compound & symmetry & system & theory & remark & result \\
\hline
orthorhombic RbCu2VS4 & Ama2, #40 & point defect Mo_V & r2SCAN with HSE06 band edges & further charges may be stable & 0–0 transition energy for hole capture starting from charge state 0 1.28 eV; reorganisation energy λ for hole capture by a centre of charge 0 0.24 eV; mean phonon energy of the q → q + 1 hole-capture transition with q = 0 40 meV; lower bound on the Huang–Rhys factor S for hole capture in charge state 0 6.0; classical energy barrier for hole capture by multiphonon emission at charge 0 1.16 eV; emission peak energy for radiative hole capture in charge state 0 1.05 eV \\
MgVAlO4 & I4_1/amd, #141 & random-alloy phase & r2SCAN+U & - & average vanadium–oxygen nearest-neighbour (NN) separation 2.02 Å; average aluminum–oxygen nearest-neighbour (NN) separation 1.92 Å \\
Ag2RuBr6 & R-3 & - & r2SCAN+rVV10 & - & out-of-plane distance between a layer's outermost nuclei 2.90 Å; layer strain upon isolation from the bulk 0.0 %; centre-to-centre layer separation in the crystal 5.78 Å; closest atomic contact between neighboring layers 3.68 Å \\
HfSe0.741S1.259 & P-3m1, #164 & random-alloy phase & hybrid DFT (HSE06) & - & energy of the lowest conduction band at M above the valence-band top 1.71 eV; energy gap Eg from the VBM to the CB valley at k ≈ (0, 0.29, 0.26) 1.93 eV \\
α-aluminum oxide & R-3c, #167 & (C_Al + C_Al) complex & PBE0 & C_Al–C_Al(-4) may not be converged; C_Al–C_Al(-6) may not be converged & E(4-/6-) - E_VBM 7.31 eV \\
monoclinic ordered Mg0.25Zn0.75O & Cm, #8 & point defect Li_Mg, in the growth that favours it most & r2SCAN with HSE06 band edges & further charges may be stable & energy of formation for net charge 0 with the electron chemical potential at the VBM 1.50 eV; energy of formation for net charge -1 with the electron chemical potential at the VBM 2.19 eV \\
calcium ferrite-type strontium indate & - & point defect La_Sr, in the growth that favours it most & r2SCAN with HSE06 band edges & further charges may be stable & energy of formation for net charge +1 with the electron chemical potential at the VBM -2.85 eV; energy of formation for net charge 0 with the electron chemical potential at the VBM 0.59 eV \\
Sr3B2S6 & C2/c & interstitial B & r2SCAN with HSE06 band edges & - & number of unpaired electrons in the +3 charge state 0.00; number of unpaired electrons in the +2 charge state 1; number of unpaired electrons in the +1 charge state 0.00; number of unpaired electrons in the 0 charge state 1; number of unpaired electrons in the -1 charge state 0.00; number of unpaired electrons in the -2 charge state 1 \\